Computed values

ωB97M-V/SMD//B3LYP-D4 run on the aqueous cleavage of the Al-P bond of Al(OH)2(H2O)-PH2 (a cluster model of AlP) by acid hydrolysis with H3O⁺, 3 further explicit waters, etchant at 1 mol/L, hydrolysis (remark: this method missed its lab check; the metal has fewer neighbors than in many solids, so may react far more easily than its film; the metal may hold too few waters; ωB97M-V's barriers on metals are below measured ones) finished: gas-phase electronic contribution to ΔG‡ at 25 °C = 50.4 kJ mol⁻¹, ΔΔG‡_solv (continuum model, 25 °C) = -1.4 kJ mol⁻¹, ΔZPE term of the free-energy barrier ΔG‡ at 25 °C = -10.0 kJ mol⁻¹, thermal enthalpy part of the Gibbs energy barrier at 25 °C = -1.5 kJ mol⁻¹, entropy term (-TΔS) of the free energy barrier at 25 °C = 3.4 kJ mol⁻¹
ωB97M-V/SMD//B3LYP-D4 run on aqueous-phase reaction of HF plus H3O⁺ with the germanium silicate model cluster GeF3–OSi(OH)3 that breaks the Ge–O bond, associative route in 1 M pre-associated etchant with 3 extra explicit solvent waters (remark: this method missed its lab check) finished: gas-phase electronic contribution to ΔG‡ at 25 °C = 121.9 kJ mol⁻¹, ΔΔG‡_solv (continuum model, 25 °C) = -79.9 kJ mol⁻¹, ΔZPE term of the free-energy barrier ΔG‡ at 25 °C = -2.3 kJ mol⁻¹, thermal enthalpy part of the Gibbs energy barrier at 25 °C = -0.7 kJ mol⁻¹, entropy term (-TΔS) of the free energy barrier at 25 °C = -0.9 kJ mol⁻¹
ωB97M-V/SMD//B3LYP-D4 run on the aqueous cleavage of the Si-Si bond of SiH(SiH3)2-SiH3 (a cluster model of silicon) by HF2⁻, 1 further explicit water, etchant at 1 mol/L, associative path (remark: this method missed its lab check; rough, as its top isn't a saddle; with so few waters the barrier may be far off) finished: gas-phase electronic contribution to ΔG‡ at 25 °C = -7.1 kJ mol⁻¹, ΔΔG‡_solv (continuum model, 25 °C) = 75.5 kJ mol⁻¹, ΔZPE term of the free-energy barrier ΔG‡ at 25 °C = 0.5 kJ mol⁻¹, thermal enthalpy part of the Gibbs energy barrier at 25 °C = 1.9 kJ mol⁻¹, entropy term (-TΔS) of the free energy barrier at 25 °C = 44.7 kJ mol⁻¹
ωB97M-V/SMD//B3LYP-D4 run on aqueous cleavage of the Si-O bond of Si(OH)3-OB(OH)3⁻ (a cluster model of borosilicate glass) by water (helped by NH3), associative pathway, 3 additional explicit waters, etchant concentration 1 mol/L (remark: this method missed its lab check) finished: gas-phase electronic contribution to ΔG‡ at 25 °C = -28.2 kJ mol⁻¹, ΔΔG‡_solv (continuum model, 25 °C) = 18.9 kJ mol⁻¹, ΔZPE term of the free-energy barrier ΔG‡ at 25 °C = 12.3 kJ mol⁻¹, thermal enthalpy part of the Gibbs energy barrier at 25 °C = -6.5 kJ mol⁻¹, entropy term (-TΔS) of the free energy barrier at 25 °C = 68.1 kJ mol⁻¹
ωB97M-V/SMD//B3LYP-D4 run on Si–H bond scission by HF2⁻(aq) in the SiGeSn model cluster Si(SiH3)(SnH3)(OH)–H, associative pathway, 3 additional explicit waters, etchant concentration 1 mol/L (remark: this method missed its lab check) finished: gas-phase electronic contribution to ΔG‡ at 25 °C = -89.4 kJ mol⁻¹, ΔΔG‡_solv (continuum model, 25 °C) = 79.1 kJ mol⁻¹, ΔZPE term of the free-energy barrier ΔG‡ at 25 °C = 11.2 kJ mol⁻¹, thermal enthalpy part of the Gibbs energy barrier at 25 °C = -0.8 kJ mol⁻¹, entropy term (-TΔS) of the free energy barrier at 25 °C = 55.7 kJ mol⁻¹
ωB97M-V/SMD//B3LYP-D4 run on aqueous acid (H3O⁺) hydrolysis of the Si-H bond in Si(GeH3)3-H as a cluster model of SiGe, reactants plus 3 explicit H2O, etchant conc. 1 M, direct non-adduct route (remark: this method missed its lab check; probably too high, as the hydronium must stay beside the bond) finished: gas-phase electronic contribution to ΔG‡ at 25 °C = 82.9 kJ mol⁻¹, ΔΔG‡_solv (continuum model, 25 °C) = 2.6 kJ mol⁻¹, ΔZPE term of the free-energy barrier ΔG‡ at 25 °C = -0.2 kJ mol⁻¹, thermal enthalpy part of the Gibbs energy barrier at 25 °C = -0.7 kJ mol⁻¹, entropy term (-TΔS) of the free energy barrier at 25 °C = 56.5 kJ mol⁻¹